DFT results

Formula & Symmetry & Theory & Transverse sound velocity vt of the polycrystalline aggregate [km/s] & Debye temperature from elastic constants [K] \\
\hline
PbSi5Ge6 & C2 & GFN1-xTB (tight binding) & 2.767 & 317.0 \\